Simulation summary

Q: What does r2SCAN give for a (0001)-oriented surface of Co2 Cu1 Sc4 [R-3m] (slab thickness = 14.1 Å)?
A: The mean NN distance is 2.656 Å, the film thickness t from the outermost nuclear positions is 12.57 Å and the minimum nearest-neighbour distance is 2.635 Å.

Task: estimate the HSE06 result for the (010) surface of YbBr2 [Pnnm] (13.5 Å film).
Answer: mean NN distance 2.837 Å, film thickness t from the outermost nuclear positions 12.97 Å and minimum nearest-neighbour distance 2.791 Å

Q: What does r2SCAN give for a (100)-oriented surface of Mg2 Sr1 Zn2 [I4/mmm] (slab thickness = 6.6 Å)?
A: The mean NN distance is 2.770 Å, the film thickness t from the outermost nuclear positions is 4.200 Å and the minimum nearest-neighbour distance is 2.479 Å.

Task: estimate the HSE06 result for a (10-10)-oriented surface of Cs2 I6 Th1 [P-3m1] (slab thickness = 21.7 Å).
Answer: mean NN distance 3.282 Å, film thickness t from the outermost nuclear positions 19.94 Å and minimum nearest-neighbour distance 3.035 Å

Q: What does r2SCAN give for a (110)-oriented surface of Cr2 N2 Ti1 W1 [P4mm] (slab thickness = 4.1 Å)?
A: The mean NN distance is 2.018 Å, the film thickness t from the outermost nuclear positions is 2.345 Å and the minimum nearest-neighbour distance is 1.977 Å.

Task: estimate the HSE06 result for a (010)-oriented surface of Al2 As3 In1 [Cc] (slab thickness = 18.5 Å).
Answer: mean NN distance 2.476 Å, film thickness t from the outermost nuclear positions 16.88 Å and minimum nearest-neighbour distance 2.412 Å

Task: estimate the r2SCAN result for the (001) surface of Ta2Nb2Mn [I4/mmm] (8.1 Å film).
Answer: mean NN distance 2.742 Å, film thickness t from the outermost nuclear positions 6.380 Å and minimum nearest-neighbour distance 2.694 Å

Q: What does r2SCAN give for a (100)-oriented surface of Ba1 Ge3 Rh1 [I4mm] (slab thickness = 11.3 Å)?
A: The mean NN distance is 2.655 Å, the film thickness t from the outermost nuclear positions is 9.330 Å and the minimum nearest-neighbour distance is 2.417 Å.

Q: What does PBEsol give for a (110)-oriented surface of L21 HfNi2Al (slab thickness = 6.4 Å)?
A: The mean NN distance is 2.520 Å, the film thickness t from the outermost nuclear positions is 4.386 Å and the minimum nearest-neighbour distance is 2.469 Å.

Task: estimate the r2SCAN result for a (100)-oriented surface of Ru3 W1 [I4/mmm] (slab thickness = 5.7 Å).
Answer: mean NN distance 2.597 Å, film thickness t from the outermost nuclear positions 3.904 Å and minimum nearest-neighbour distance 2.537 Å

Q: What does PBEsol give for a (100)-cut slab of Ge1 Mn1 Ni4 (~11 Å thick, indexed on the ordered crystal's axes, outermost Ni replaced by Au)?
A: The mean NN distance is 2.464 Å, the thickness d from the bottommost to the topmost atom is 11.68 Å and the nearest-neighbour separation between a substitutional atom and the host film is 2.613 Å.

Q: What does PBEsol give for a (001)-cut slab of Hf1 O4 Sn1 (~10 Å thick, indexed on the ordered crystal's axes, outermost O replaced by S)?
A: The mean NN distance is 2.110 Å, the thickness d from the bottommost to the topmost atom is 10.76 Å and the nearest-neighbour separation between a substitutional atom and the host film is 2.427 Å.

Task: estimate the r2SCAN result for a (11-20)-oriented surface of C1 Ge3 Si4 [P3m1] (slab thickness = 5.5 Å).
Answer: mean NN distance 2.193 Å, film thickness t from the outermost nuclear positions 4.661 Å and minimum nearest-neighbour distance 1.701 Å

Q: What does HSE06 give for a (001)-oriented surface of Ba2 Ge1 O4 [I4/mmm] (slab thickness = 12.9 Å)?
A: The mean NN distance is 2.140 Å, the film thickness t from the outermost nuclear positions is 10.23 Å and the minimum nearest-neighbour distance is 1.843 Å.

Q: What does r2SCAN give for a (001)-oriented surface of Cu1 In1 Mg4 [C2/c] (slab thickness = 9.9 Å)?
A: The mean NN distance is 2.668 Å, the film thickness t from the outermost nuclear positions is 9.179 Å and the minimum nearest-neighbour distance is 2.440 Å.

Q: What does HSE06+D3 give for a two-dimensional crystal of Al1 In1 S3 [C2/m] (number of layers: 2)?
A: The mean NN distance is 2.309 Å, the thickness d from the bottommost to the topmost atom is 17.92 Å and the average interlayer spacing is 10.01 Å.

Task: estimate the PBEsol result for a (11-20)-oriented surface of Br3 In1 Sn1 [R3c] (slab thickness = 15.9 Å).
Answer: mean NN distance 2.849 Å, film thickness t from the outermost nuclear positions 14.24 Å and minimum nearest-neighbour distance 2.661 Å

Q: What does r2SCAN give for a (010)-oriented surface of Au1 In1 Sr1 [Pnma] (slab thickness = 7.1 Å)?
A: The mean NN distance is 2.910 Å, the film thickness t from the outermost nuclear positions is 4.813 Å and the minimum nearest-neighbour distance is 2.794 Å.

Task: estimate the r2SCAN result for a (10-10)-oriented surface of Ga1 La1 Ni2 [P63/mmc] (slab thickness = 10.8 Å).
Answer: mean NN distance 2.489 Å, film thickness t from the outermost nuclear positions 9.404 Å and minimum nearest-neighbour distance 2.357 Å

Q: What does r2SCAN give for the (100) surface of V5GaAl2 [I4/mmm] (7.3 Å film)?
A: The mean NN distance is 2.545 Å, the film thickness t from the outermost nuclear positions is 5.796 Å and the minimum nearest-neighbour distance is 2.469 Å.

Q: What does PBEsol give for a (001) film of WNiSi (about 10 Å thick (on the ordered crystal's own axes), with Co for the outermost W)?
A: The mean NN distance is 2.317 Å, the thickness d from the bottommost to the topmost atom is 8.777 Å and the nearest-neighbour separation between a substitutional atom and the host film is 2.237 Å.

Q: What does r2SCAN give for the (100) surface of VCr8 [I4/mmm] (8.5 Å film)?
A: The mean NN distance is 2.350 Å and the film thickness t from the outermost nuclear positions is 7.113 Å.

Task: estimate the PBEsol result for a (0001)-cut slab of Li (approximately 15 Å thick, with Ag on the outermost Li sites).
Answer: mean NN distance 2.810 Å, thickness d from the bottommost to the topmost atom 11.68 Å and nearest-neighbour separation between a substitutional atom and the host film 2.686 Å

Q: What does r2SCAN give for a (11-20)-oriented surface of Au1 Bi2 Sb1 [R-3m] (slab thickness = 10.7 Å)?
A: The mean NN distance is 2.908 Å, the film thickness t from the outermost nuclear positions is 8.996 Å and the minimum nearest-neighbour distance is 2.844 Å.

Q: What does r2SCAN give for a (11-20)-oriented surface of Co1 Mg2 Sn1 [P63/mmc] (slab thickness = 8.8 Å)?
A: The mean NN distance is 2.639 Å, the film thickness t from the outermost nuclear positions is 6.892 Å and the minimum nearest-neighbour distance is 2.440 Å.

Task: estimate the PBEsol result for a (001)-cut slab of Rh2 Ta1 (approximately 12 Å thick, with Co on the outermost Rh sites).
Answer: mean NN distance 2.524 Å, thickness d from the bottommost to the topmost atom 10.46 Å and nearest-neighbour separation between a substitutional atom and the host film 2.324 Å

Task: estimate the r2SCAN result for a (110)-oriented surface of Ca1 La2 Zn1 [P4mm] (slab thickness = 12.9 Å).
Answer: mean NN distance 3.160 Å, film thickness t from the outermost nuclear positions 10.51 Å and minimum nearest-neighbour distance 3.048 Å

Task: estimate the r2SCAN+rVV10 result for a two-dimensional crystal of orthorhombic TlBr (number of layers: 4).
Answer: mean NN distance 3.101 Å, thickness d from the bottommost to the topmost atom 21.91 Å and average interlayer spacing 6.153 Å

Q: What does r2SCAN give for a (10-10)-oriented surface of Co3 Ru1 [P-3m1] (slab thickness = 11.1 Å)?
A: The mean NN distance is 2.441 Å, the film thickness t from the outermost nuclear positions is 9.947 Å and the minimum nearest-neighbour distance is 2.386 Å.

Q: What does r2SCAN give for the (100) surface of MgYSn2 [I4/mmm] (6.8 Å film)?
A: The mean NN distance is 3.266 Å, the film thickness t from the outermost nuclear positions is 4.785 Å and the minimum nearest-neighbour distance is 3.251 Å.

Task: estimate the r2SCAN result for a (11-20)-oriented surface of F6 K1 Pt1 [R-3] (slab thickness = 3.7 Å).
Answer: mean NN distance 1.998 Å, film thickness t from the outermost nuclear positions 2.675 Å and minimum nearest-neighbour distance 1.904 Å

Task: estimate the HSE06 result for a (110)-oriented surface of Bi1 Ca1 Cl1 O2 [P21/m] (slab thickness = 10.2 Å).
Answer: mean NN distance 2.276 Å, film thickness t from the outermost nuclear positions 8.787 Å and minimum nearest-neighbour distance 2.038 Å